First-principles data

low-density amorphous InGaZnO4 (5.24 g/cm³), Ga atom (neighbours O at 1.83, 1.85 and 1.94 Å; H at 1.59 Å; nearest metal Ga at 3.02 Å; 1.59 Å from the defect) at an O vacancy holding one H (charge +1; as H on metal; the missing O was bonded to 2 Ga and 1 Zn; nearest metals Ga at 1.8 Å, Zn at 2.0 Å, Ga at 2.7 Å, Zn at 3.1 Å and Zn at 3.6 Å); r²SCAN (remark: not checked against measurements; a learned potential made the glass; without the cell's charged background, about 0.2 eV higher per unit of positive charge; with the core hole its sign may differ); initial-state Ga 1s core-level binding energy shift relative to the Ga average in the defect-free film: 0.39 eV; initial-state gallium 1s core-electron binding energy minus that of the same atom without the defect: 0.33 eV